Simulation summary

GdZnSn (#194), (0001) surface plane by DFT (r2SCAN) → surface energy 1.24 J/m²
CaNb₃O₈ (#8), (110) surface plane by DFT (r2SCAN) → surface energy 0.71 J/m²
Fe₄Ni₅ (#139), (105) surface plane by DFT (r2SCAN) → surface energy 2.51 J/m²
beta-TeI (C2/m), (10-1) surface by r2SCAN+rVV10 → surface energy 0.16 J/m²
InF3 (R-3c), (11-20) surface by DFT (r2SCAN) → surface energy 0.85 J/m²
ZrIrZn (#63), (001) surface plane by DFT (r2SCAN) → surface energy 1.84 J/m²
SrPd₄Si (#191), (0001) surface plane by DFT (r2SCAN) → surface energy 1.18 J/m²
Ba₃SiI₂ (#70), (103) surface plane by r2SCAN+rVV10 → surface energy 0.38 J/m²
MgFePt₆ (#123), (112) surface plane by DFT (r2SCAN) → surface energy 1.75 J/m²
ScSbTe₃ (#62), (102) surface plane by r2SCAN+rVV10 (remark: may be polar) → surface energy 0.31 J/m²
BaSrMo₂O₆ (#225), (211) surface plane by DFT (r2SCAN) → surface energy 1.44 J/m²
CuBC4N4 (P-43m), (110) surface by DFT (r2SCAN) → surface energy 0.29 J/m²
NiAs-type MnSb (#194), (112̄0) surface plane by DFT (r2SCAN) → surface energy 0.92 J/m²
AgFe(SeO₄)₂ (#12), (112) surface plane by r2SCAN+U → surface energy 0.36 J/m²
Ti₁₀Al₃Sb₃ (#42), (100) surface plane by DFT (r2SCAN) → surface energy 1.71 J/m²
SrO (#221), (221) surface plane by DFT (r2SCAN) → surface energy 0.47 J/m²
β-Ti₃Au (#223), (210) surface plane by DFT (PBEsol) → surface energy 2.33 J/m²
Zn₃TeS₂ (#9), (010) surface plane by DFT (r2SCAN) → surface energy 0.36 J/m²
orthorhombic CaZrO₃ (#62), (101) surface plane by DFT (r2SCAN) → surface energy 1.35 J/m²
Ti₄CO₅ (#12), (112̄) surface plane by DFT (r2SCAN) → surface energy 1.03 J/m²
Cd4TeS3 (Pmn21), (010) surface by r2SCAN+rVV10 → surface energy 0.44 J/m²
B1 PbSe, (100) surface plane by r2SCAN+rVV10 → surface energy 0.38 J/m²
CuMn2V3(PO4)6 (P1), (2-10) surface by DFT (r2SCAN) (remark: may be polar) → surface energy 0.61 J/m²
monoclinic wolframite ScNbO₄, (111̄) surface plane by DFT (r2SCAN) → surface energy 1.06 J/m²
half-Heusler LiZnP, (211) surface plane by DFT (r2SCAN) → surface energy 0.89 J/m²
BiFeO (#12), (203̄) surface plane by DFT (r2SCAN) (remark: perhaps lowered by a distortion) → surface energy 0.29 J/m²
CdSbP (#5), (001) surface plane by r2SCAN+rVV10 → surface energy 0.64 J/m²
MnCoAs (Pnma), (100) surface, another cut by DFT (r2SCAN) → surface energy 1.27 J/m²
ZnTi₆N₄ (#63), (130) surface plane by DFT (r2SCAN) → surface energy 1.75 J/m²
In4GeS4 (Pa-3), (210) surface by DFT (r2SCAN) → surface energy 0.62 J/m²
IrAg₈ (#139), (100) surface plane by DFT (r2SCAN) → surface energy 1.13 J/m²
SmNpO₄ (#70), (021) surface plane by DFT (r2SCAN) → surface energy 0.72 J/m²